crystal, symmetry, system, method, remark, result
amorphous In-Zn-O with In:Zn = 1:2, -, "Zn atom (bonded to 3 O; to 4 O without the defect; 1.84 Å from the defect) at an O vacancy with one H 2.5 Å away (charge -1; as H on metal; the missing O was bonded to 1 In and 3 Zn; the metals nearest to the vacant site are In at 1.6 Å, Zn at 1.8 Å, Zn at 1.8 Å, Zn at 2.1 Å and In at 3.4 Å)", r2SCAN, "not checked against measurements; a learned potential made the glass; it may ionize in a larger cell; metals trap two of the electrons, and in HSE06 such forms are almost never as stable as charge +1; without the cell's charged background, about 0.2 eV higher per unit of positive charge; with the core hole its sign may differ", "initial-state Zn 1s binding energy relative to the average for zinc in the defect-free film 0.72 eV; initial-state contribution to the Zn 1s binding energy shift, referenced to the same atom with no defect present 0.70 eV"
cubic Y2O3, Ia-3, "aluminum dopant on an yttrium site neighboring a missing oxygen atom (Al_Y–v_O), charge +1, spin 1/2, on the Y site with 6 O at a mean 2.28 Å, about C1 symmetry, nucleus: O with 1 Al at 1.88 Å and 3 Y at 2.39 to 2.55 Å, 4.38 Å from the atom with the most spin", PBEsol on HSE06 geometries, -, isotropic ¹⁷O HFCC -14.0 MHz; ¹⁷O anisotropic HFCC A_aniso (A∥ = A_iso + 2A_aniso) -1.43 MHz; eQV_zz/h at the ¹⁷O nucleus -2.51 MHz; atomic spin population (Voronoi partitioning) 0.026 electrons